{"formula": "hexagonal C2GaGeV4", "sg": "P-6m2", "xc": "r2SCAN", "lowest optical-branch frequency at the BZ center (negative for an imaginary mode) [1/cm]": 106.0}
{"formula": "HgGaBr4", "sg": "P-1", "case": "at 6 GPa", "xc": "rVV10", "lowest optical-branch frequency at the BZ center (negative for an imaginary mode) [1/cm]": 24.88}